DFT results

At the PBEsol level, Sc2HfIr3 in P4/mmm (remark: without LO-TO splitting) shows an ω<sub>max</sub>(Γ) of 314 cm⁻¹.

According to PBEsol, FeNi6 in I4/mmm (remark: without LO-TO splitting) has an ω<sub>max</sub>(Γ) of 300 cm⁻¹.

At the MACE-MPA-0 (machine-learned potential) level, monoclinic BrCsHgI<sub>2</sub> in P2<sub>1</sub>/m (remark: without LO-TO splitting) shows an ω<sub>max</sub>(Γ) of 145 cm⁻¹.

At the PET-OMat-S (machine-learned potential) level, LaIrZn in P-6m2 (remark: without LO-TO splitting) shows an ω<sub>max</sub>(Γ) of 215 cm⁻¹.

According to PBEsol, tetragonal CoGe<sub>3</sub>Ti<sub>4</sub> in I4/mcm (remark: without LO-TO splitting) has an ω<sub>max</sub>(Γ) of 340 cm⁻¹.

According to MACE-MPA-0 (machine-learned potential), monoclinic Co<sub>2</sub>V<sub>2</sub>O<sub>7</sub> (cobalt(II) pyrovanadate) in C2/m (remark: without LO-TO splitting) has an ω<sub>max</sub>(Γ) of 853 cm⁻¹.

At the MACE-MPA-0+D3(BJ) (machine-learned potential) level, In4Se3S in Pm (remark: without LO-TO splitting) shows an ω<sub>max</sub>(Γ) of 268 cm⁻¹.

According to PET-OMat-S (machine-learned potential), tetragonal Ag<sub>4</sub>CaZn<sub>2</sub> in I4/mmm (remark: without LO-TO splitting) has an ω<sub>max</sub>(Γ) of 179 cm⁻¹.

At the MACE-MPA-0 (machine-learned potential) level, hexagonal Co<sub>2</sub>GeMn<sub>2</sub>Si in P-6m2 (remark: without LO-TO splitting) shows an ω<sub>max</sub>(Γ) of 356 cm⁻¹.

According to SevenNet-0 (machine-learned potential), tetragonal AuLa<sub>5</sub> in P4/mmm (remark: without LO-TO splitting) has an ω<sub>max</sub>(Γ) of 85 cm⁻¹.

According to PBEsol, tetragonal Co<sub>3</sub>ScTi<sub>2</sub> in P4/mmm (remark: without LO-TO splitting) has an ω<sub>max</sub>(Γ) of 299 cm⁻¹.

According to PBEsol, orthorhombic FrHPo in Amm2 (remark: without LO-TO splitting) has an ω<sub>max</sub>(Γ) of 3972 cm⁻¹.

According to MACE-MPA-0 (machine-learned potential), tetragonal GaMnPd<sub>2</sub> in I4/mmm (remark: without LO-TO splitting) has an ω<sub>max</sub>(Γ) of 207 cm⁻¹.

According to MACE-MPA-0 (machine-learned potential), tetragonal GeHf<sub>2</sub>Nb in P4/mmm (remark: without LO-TO splitting) has an ω<sub>max</sub>(Γ) of 185 cm⁻¹.

At the PET-OMAD-S (machine-learned potential) level, YNb2Ru3 in P4/mmm (remark: without LO-TO splitting) shows an ω<sub>max</sub>(Γ) of 255 cm⁻¹.

At the PET-OMat-S (machine-learned potential) level, trigonal BaSn<sub>2</sub>Te<sub>3</sub> in P-3m1 (remark: without LO-TO splitting) shows an ω<sub>max</sub>(Γ) of 123 cm⁻¹.